1. silanol-terminated SiO2 (α-cristobalite, (101) face) with 4.9 single ≡Si–OH sites per nm², F atom (bonded to Nb; accepting an H bond from O; one of 4 alike) of intact adsorbed NbF5, θ = 0.61 nm⁻²: r2SCAN on r2SCAN+rVV10 geometries atoms-in-molecules (AIM) charge on F in the ground state -0.67 e, Bader charge on core-ionised F, counting the hole's positive charge 0.03 e, ΔN_Bader of the adsorbate (core-hole state minus ground state, overestimates charge transfer) 0.08, range (max − min) of F 1s shifts over like atoms in the initial-state approximation 0.11 eV
2. F/a-Al2O3 at 7.2 F atoms nm⁻², F atom (in a molecule with no bond to the surface; bonded to Cl; one of 2 alike) of intact adsorbed ClF3, θ = 0.90 nm⁻²: r2SCAN on r2SCAN+rVV10 geometries (remark: one small patch, and a learned potential made the glass; the surface is metastable, as it has a lower form; partly dissociated, with a bond stretched by over 18%; a bond of the surface opens) atoms-in-molecules (AIM) charge on F in the ground state -0.38 e, range (max − min) of F 1s shifts over like atoms in the initial-state approximation 0.29 eV